{"compound": "trigonal SrYInBr₆", "space_group": "P3̄1c, no. 163", "method": "r2SCAN+rVV10", "electric field gradient V_zz at In [×10²¹ V/m²]": 0.80, "electric field gradient asymmetry η at the indium nucleus": 0.00, "magnitude of e²qQ/h at the In site [MHz]": 15.0, "highest ν_NQR(In) [MHz]": 2.49, "electric field gradient V_zz at Br [×10²¹ V/m²]": -8.79, "electric field gradient asymmetry η at the bromine nucleus": 0.90}
{"compound": "orthorhombic Rb₇O₂BrCl₂", "space_group": "Imm2, no. 44", "method": "r2SCAN+rVV10", "electric field gradient V_zz at O [×10²¹ V/m²]": 1.56, "electric field gradient asymmetry η at the oxygen nucleus": 0.77, "magnitude of e²qQ/h at the O site [MHz]": 0.965, "highest ν_NQR(O) [MHz]": 0.265, "electric field gradient V_zz at Br [×10²¹ V/m²]": -1.17, "electric field gradient asymmetry η at the bromine nucleus": 0.59}
{"compound": "ThP2S6", "space_group": "P42/m", "method": "r2SCAN+rVV10", "electric field gradient V_zz at Th [×10²¹ V/m²]": 14.7, "electric field gradient asymmetry η at the thorium nucleus": 0.00, "magnitude of e²qQ/h at the Th site [MHz]": 1104, "highest ν_NQR(Th) [MHz]": 331, "electric field gradient V_zz at P [×10²¹ V/m²]": 1.53, "electric field gradient asymmetry η at the phosphorus nucleus": 0.09}
{"compound": "orthorhombic BaGdCuSe₂S", "space_group": "Cmcm, no. 63", "method": "r2SCAN+rVV10", "electric field gradient V_zz at Se [×10²¹ V/m²]": 9.61, "electric field gradient asymmetry η at the selenium nucleus": 0.15, "electric field gradient V_zz at S [×10²¹ V/m²]": 5.33, "electric field gradient asymmetry η at the sulfur nucleus": 0.74, "magnitude of e²qQ/h at the S site [MHz]": 8.94, "highest ν_NQR(S) [MHz]": 4.86}